Calculated properties

A neutral vacancy on the Mo sublattice (V_Mo) in hexagonal ZnMoN₂ (P6₃mc, hexagonal) (supercell of 32 atoms) was studied in r²SCAN, where its avg. 1NN radial relaxation around the defect (+ outward, − inward) equals 0.098 Å and its maximum displacement of a host atom from its unrelaxed position equals 0.446 Å.
monoclinic Mg₂Pd₃Sb (C2/m, monoclinic) was studied in GAM, where its cell volume per atom equals 17 Å3/atom.
Within rigid-ion Morse (force field), the (10-10) surface of ZrGe2O6 (P-31m) (12.7 Å film) is found to have a surface energy per unit area of 2.3 J m-2.
Within PET-MAD-S 1.6 (machine-learned potential), Ba8Mg2InSn (I4/mmm) is found to have a cell volume per atom of 49 Å3/atom.
Within PBEsol, monoclinic CaMg₃C₆ (Pm, monoclinic) is found to have a harmonic mean of the directional hole effective masses of 1.433 m_0, a shear modulus (VRH average) of 29.51 GPa, a Young's modulus E in the Hill approximation of 79.24 GPa, a frequency of the highest optical mode at Γ in the computed cell of 1756 cm^-1, an excess enthalpy over a mechanical mixture of Pnnm Mg₂C₃ and Pnnm Ca₂C₃ of 18.4 meV per atom and a Poisson's ratio (Voigt–Reuss–Hill average) of 0.343.
A neutral C self-interstitial (Cᵢ) in monoclinic Ta₇WC₄ (Pm, monoclinic) (24-atom cell, chemical potentials of the pure elements) was studied in PET-OMat-S (machine-learned potential), where its defect formation energy equals -0.3 eV.
A (100)-oriented surface of tetragonal Cs₂MgSnTe₄ (I-42m, tetragonal) (4.5 Å thick) was studied in PBEsol+D3(BJ), where its ionization potential equals 5.0 eV.
Within PBEsol, monoclinic Zr₄Co₄AlGa (C2/m, monoclinic) (remark: doubtful: it relaxed to a cell whose proportions differ from the given one's by over 8%) is found to have an E_f of -0.5 eV atom⁻¹.
Within AM05, a Ge atom occupying a Si lattice site (Ge_Si) (site 5 of 5) in trigonal HfCo₂NiSi₅ (P3m1, trigonal) (1 out of 20) is found to have a density of states N(E) averaged over approximately EF ± 0.4 eV of 0.384 states/eV per atom.
Within HSE06, the (110) surface of BeOsSi (I4mm) (10.5 Å film) (remark: doubtful: it includes the strain energy of another functional's geometry) is found to have a surface energy per unit area of 2.6 J m-2.
A film, in (001) orientation, of Ti₂Co₇ (~12 Å thick) was studied in vdW-DF-C09, where its work function equals 4.6 eV.
Neutral H in an interstitial position (Hᵢ) in rhombohedral HfNbTi₃C₅ (R3m, rhombohedral) (supercell of 40 atoms) was studied in r²SCAN, where its maximum displacement of a host atom from its unrelaxed position equals 0.073 Å.
Within PBEsol, rhombohedral Sc₃Ru₃ZnGa₈ (R3m, rhombohedral) (dopant pair: middle) (remark: doubtful: the cell, or its vacuum, may be too small for this result) is found to have an E_int of the pair (< 0 for attraction) of 0.291 eV.
Within r2SCAN+SOC, a neutral vacancy on the S sublattice (V_S) (site 1 of 2) in tetragonal CaLa₅S₈ (I-4, tetragonal) (supercell of 28 atoms) is found to have a density of states N(E) averaged over approximately EF ± 0.4 eV of 0.527 states/eV per atom.
Within PBEsol, a (11-20)-oriented surface of trigonal CsHgInCl₆ (P312, trigonal) (13.5 Å thick) is found to have an ionization potential of 7.3 eV.
A neutral Sb vacancy (5-fold site) in La2PdNi4Sb3 (P-4m2) (30-atom cell, from the pure elements) was studied in r²SCAN, where its defect formation energy equals 3.0 eV.
Within vdW-DF-cx+SOC, tetragonal UFe₂Si₂ (I4/mmm, tetragonal) is found to have a total magnetic moment per atom of 0.0 μB/atom.
Within HSE06, Ni substituting for Cu in CuAlTe2 (I-42d) (1 in 8) (remark: doubtful: it includes the strain energy of another functional's geometry) is found to have a substitution energy of 0.0 eV.
The (110) surface of ScHfCu (I4mm) (11.1 Å film) was studied in HSE06, where its calculated energy gap equals 0.0 eV.
A Mn atom occupying a Cu lattice site (Mn_Cu) in tetragonal Sr₂Cu₂CoO₂Se₂ (I4/mmm, tetragonal) (1 out of 8) was studied in EV93, where its density of states N(E) averaged over approximately EF ± 0.4 eV equals 0.301 states/eV per atom, its spin polarization near the Fermi level equals -77.13 %, its net spin magnetic moment per cell equals 12.9 μ_B and its largest single-site spin moment (m_max) equals 3.931 μ_B.
Within PET-OMat-S+D3(BJ) (machine-learned potential), BaScAgSe3 (P21/m) is found to have an E_f of -1.5 eV atom⁻¹.
A (010)-oriented surface of orthorhombic Hf₅Ga (Cmmm, orthorhombic) (13.1 Å thick) was studied in PBEsol, where its density of states N(E) averaged over approximately EF ± 0.2 eV equals 1.447 states/eV per atom.
A (11-20)-oriented surface of trigonal BaSr₂Ca₄ (P3m1, trigonal) (4.0 Å thick) was studied in AM05 (remark: doubtful), where its density of states N(E) averaged over approximately EF ± 0.2 eV equals 0.682 states/eV per atom.
Ba2Bi2O2Te3 (C2/m) was studied in r2SCAN+D3(BJ), where its E_f equals -1.6 eV atom⁻¹.